{"compound": "amorphous InGaZnO4 cooled from the melt at 3 K/ps", "system": "O atom (bonded to 3 Ga at 1.90 to 1.98 Å), defect-free, melt-quenched sample 3", "method": "LAK on r2SCAN geometries", "remark": "such values missed their lab check; a learned potential made the glass", "¹⁷O C_Q [MHz]": 3.13}
{"compound": "amorphous In-Ga-Zn oxide (In:Ga:Zn = 4:2:3)", "system": "O atom (bonded to 1 In, 1 Ga and 2 Zn; 3.30 Å from the defect) at an O vacancy (charge 0; the missing O was bonded to 3 In and 1 Zn; nearest metals In at 1.8 Å, Zn at 1.8 Å, In at 2.5 Å, In at 3.1 Å and Zn at 3.6 Å)", "method": "HSE06 on r2SCAN geometries", "remark": "such values missed their lab check; a learned potential made the glass", "¹⁷O C_Q [MHz]": -2.29}